Simulation summary

AMSET (on r2SCAN's bands) gives Sn2ThO6 [No. 29] (wavelength: 248, thickness: 2000, diameter: 80, bias: 5, gap: HSE06, bands: semilocal) a photodiode electron mobility μ_n of 92.7 cm2/V·s and a mobility μ_p of holes in the photodiode material of 2.9 cm2/V·s.

AMSET (on r2SCAN's bands) gives ordered Ba0.2Ca0.8Se [No. 166] (wavelength: 355, thickness: 2000, diameter: 80, bias: 5, gap: HSE06, bands: semilocal) a photodiode electron mobility μ_n of 23.7 cm2/V·s and a mobility μ_p of holes in the photodiode material of 16.7 cm2/V·s.

AMSET (on r2SCAN's bands) predicts that rhombohedral perovskite CsGeCl3 (wavelength: 430, thickness: 500, diameter: 20, bias: 1.2, gap: HSE06, bands: semilocal) has a photodiode electron mobility μ_n of 15.2 cm2/V·s and a mobility μ_p of holes in the photodiode material of 35.7 cm2/V·s.

AMSET (on r2SCAN's bands) predicts that Tl2Si2O7 [No. 12] (wavelength: 248, thickness: 2000, diameter: 80, bias: 5, gap: HSE06, bands: semilocal) has a photodiode electron mobility μ_n of 62.2 cm2/V·s and a mobility μ_p of holes in the photodiode material of 6.9 cm2/V·s.

AMSET (on r2SCAN's bands) gives cubic CdSe [No. 216] (wavelength: 630, thickness: 500, diameter: 5, bias: 0, gap: G0W0, bands: semilocal) a photodiode electron mobility μ_n of 553.7 cm2/V·s and a mobility μ_p of holes in the photodiode material of 30.0 cm2/V·s.

AMSET (on HSE06's bands) gives TaRbS2 [No. 194] (wavelength: 850, thickness: 1500, diameter: 20, bias: 2, gap: HSE06, bands: hse06) a photodiode electron mobility μ_n of 90.4 cm2/V·s and a mobility μ_p of holes in the photodiode material of 129.5 cm2/V·s.

AMSET (on r2SCAN's bands) gives ordered Sc0.5Al0.5N [No. 26] a photodiode electron mobility μ_n of 15.3 cm2/V·s and a mobility μ_p of holes in the photodiode material of 21.6 cm2/V·s.

AMSET (on r2SCAN's bands) predicts that CdSiO3 [I41/a] (wavelength: 248, thickness: 2000, diameter: 80, bias: 5, gap: HSE06, bands: semilocal) has a photodiode electron mobility μ_n of 70.1 cm2/V·s and a mobility μ_p of holes in the photodiode material of 4.7 cm2/V·s.

AMSET (on r2SCAN's bands) gives MgTa2N4 [Cmcm] a photodiode electron mobility μ_n of 109.3 cm2/V·s and a mobility μ_p of holes in the photodiode material of 197.4 cm2/V·s.

AMSET (on r2SCAN's bands) gives perovskite SnSrO3 [No. 62] (wavelength: 248, thickness: 2000, diameter: 50, bias: 3, gap: HSE06, bands: semilocal) a photodiode electron mobility μ_n of 75.7 cm2/V·s and a mobility μ_p of holes in the photodiode material of 6.4 cm2/V·s.

AMSET (on r2SCAN's bands) gives ZnSiSe3 [I-42d] (wavelength: 355, thickness: 2000, diameter: 50, bias: 3, gap: HSE06, bands: semilocal) a photodiode electron mobility μ_n of 94.7 cm2/V·s and a mobility μ_p of holes in the photodiode material of 7.8 cm2/V·s.

AMSET (on r2SCAN's bands) predicts that m-HfO2 (wavelength: 213, thickness: 1200, diameter: 40, bias: 3, gap: HSE06, bands: semilocal) has a photodiode electron mobility μ_n of 23.2 cm2/V·s and a mobility μ_p of holes in the photodiode material of 10.5 cm2/V·s.

AMSET (on HSE06's bands) predicts that SnAlInMgSb4 [No. 82] (wavelength: 850, thickness: 1000, diameter: 20, bias: 1, gap: HSE06, bands: hse06) has a photodiode electron mobility μ_n of 5232.4 cm2/V·s and a mobility μ_p of holes in the photodiode material of 323.4 cm2/V·s.

AMSET (on r2SCAN's bands) predicts that KSbS2 [C2/c] (wavelength: 355, thickness: 2000, diameter: 80, bias: 5, gap: HSE06, bands: semilocal) has a photodiode electron mobility μ_n of 19.5 cm2/V·s and a mobility μ_p of holes in the photodiode material of 11.2 cm2/V·s.

AMSET (on r2SCAN's bands) gives orthorhombic perovskite GaLaO3 (wavelength: 193, thickness: 2000, diameter: 50, bias: 3, gap: HSE06, bands: semilocal) a photodiode electron mobility μ_n of 69.5 cm2/V·s and a mobility μ_p of holes in the photodiode material of 6.7 cm2/V·s.

AMSET (on HSE06's bands) gives Ga3GeSbAs2 [No. 44] (wavelength: 850, thickness: 800, diameter: 10, bias: 2.8, gap: HSE06, bands: hse06) a photodiode electron mobility μ_n of 12892.3 cm2/V·s and a mobility μ_p of holes in the photodiode material of 1014.5 cm2/V·s.